Calculated properties

With r2SCAN+U, we obtain for monoclinic Sc<sub>16</sub>W<sub>7</sub>O<sub>46</sub> (space group C2/m, #12) a theoretical density of 5.62 g/cc and an energy above the convex hull of competing phases of 46 meV per atom.
With r²SCAN, we obtain for orthorhombic CrTa<sub>5</sub>S<sub>4</sub> (space group Aem2, #39) a theoretical density of 10.23 g/cc, an energy above the convex hull of competing phases of 125 meV per atom, a crystal binding energy relative to isolated atoms of 6.25 eV per atom and a Fermi-level density of states of 0.28 per eV per atom.
With r²SCAN, we obtain for tetragonal Ba<sub>2</sub>La<sub>7</sub>As<sub>3</sub>Se<sub>6</sub> (space group I4/mmm, #139) a theoretical density of 5.89 g/cc, a crystal binding energy relative to isolated atoms of 5.22 eV per atom and a Fermi-level density of states of 0.356 per eV per atom.
With r²SCAN, we obtain for hexagonal SrAlSi (space group P-6m2, #187) a theoretical density of 3.17 g/cc, an energy above the convex hull of competing phases of -36 meV per atom, a crystal binding energy relative to isolated atoms of 3.82 eV per atom and a Fermi-level density of states of 0.39 per eV per atom.
Calculations on W3Mo3Te8 (space group R-3) with rev-vdW-DF2 yield a theoretical density of 8.63 g/cc, an energy above the convex hull of competing phases of 57 meV per atom and a Fermi-level density of states of 0.43 per eV per atom.
With r²SCAN, we obtain for orthorhombic MnFe<sub>2</sub>Si<sub>3</sub> (space group Cmmm, #65) a theoretical density of 6.76 g/cc, an energy above the convex hull of competing phases of 81 meV per atom, a crystal binding energy relative to isolated atoms of 4.66 eV per atom and a Fermi-level density of states of 0.36 per eV per atom.
Calculations on cubic LiPt<sub>2</sub>Al (space group Fm-3m, #225) with r2SCAN+rVV10 yield a theoretical density of 13.40 g/cc, an energy above the convex hull of competing phases of 18 meV per atom, a crystal binding energy relative to isolated atoms of 5.37 eV per atom and a Fermi-level density of states of 0.48 per eV per atom.
Calculations on tetragonal MgGaAlO<sub>4</sub> (space group P4<sub>1</sub>22, #91) with r²SCAN yield a theoretical density of 4.56 g/cc, an energy above the convex hull of competing phases of -17 meV per atom and a crystal binding energy relative to isolated atoms of 5.62 eV per atom.